Task: estimate the result of a mean-field microkinetic model on rev-vdW-DF2 (worse than guessing on published processes) for a thermal MoI4–H2–NH3 ABC ALD cycle for Mo2N on the Mo/N-terminated (001) face of β-Mo2N (doses: 10 Pa for 2 s then 100 Pa for 10 s then 100 Pa for 10 s, with 5 s purges) (remark: this model missed its lab check; the model lacks some of a nitride's states, so a lack of growth may be false; growth from the precursor alone may be false; saturation is unsure, as dense layers rebuild the surface; by-products leave only because the model's crowding weakens their binding; unlimited, CVD-like growth from an endless supply of gas, off the film's composition; the amount may depend on the film's assumed reach; the outcome rests on a by-product's vapour pressure, which is very unsure).
Answer: net growth per cycle (GPC) of Mo at 400 °C 35 atoms/nm² and net growth per cycle (GPC) of N at 400 °C 35 atoms/nm²

Q: What does a mean-field microkinetic model on optB88-vdW//rev-vdW-DF2 (worse than guessing on published processes) give for thermal MoSi2 ALD on Si-terminated hexagonal MoSi2(10-11) using a MoF5/SiH2I2 pulse sequence (doses: 10 Pa for 2 s then 100 Pa for 10 s, with 5 s purges) (remark: this model missed its lab check; some by-products' volatility is assumed; saturation is unsure, as dense layers rebuild the surface; self-limited growth; the amount may depend on the film's assumed reach)?
A: The net growth per cycle (GPC) of Mo at 400 °C is 11 atoms/nm² and the net growth per cycle (GPC) of Si at 400 °C is 22 atoms/nm².

Task: estimate the result of a mean-field microkinetic model on optB88-vdW//rev-vdW-DF2 (worse than guessing on published processes) for the thermal ALD cycle MoBr4 → purge → SiH4 → purge for Mo5Si3 on the Si-terminated (110) surface of Mo5Si3 (doses: 10 Pa for 2 s then 100 Pa for 10 s, with 5 s purges) (remark: this model missed its lab check; growth from the precursor alone may be false; some by-products' volatility is assumed; no growth of Mo5Si3; that may be false, as this functional puts deposition too far uphill).
Answer: net growth per cycle (GPC) of Mo at 100 °C 0.00 atoms/nm², net growth per cycle (GPC) of Si at 100 °C 0.00 atoms/nm², net growth per cycle (GPC) of Mo at 200 °C 0.00 atoms/nm², net growth per cycle (GPC) of Si at 200 °C 0.00 atoms/nm², net growth per cycle (GPC) of Mo at 300 °C 0.00 atoms/nm² and net growth per cycle (GPC) of Si at 300 °C 0.00 atoms/nm²

Q: What does a mean-field microkinetic model on r²SCAN+rVV10//rev-vdW-DF2 (worse than guessing on published processes) give for thermal ALD of Mo on Mo(111) using MoF6 and H2 (doses: 10 Pa for 2 s then 100 Pa for 10 s, with 5 s purges) (remark: this model missed its lab check; saturation is unsure, as dense layers rebuild the surface; no growth of Mo; that may be false, as this functional puts deposition too far uphill)?
A: The net growth per cycle (GPC) of Mo at 100 °C is 0.00 atoms/nm².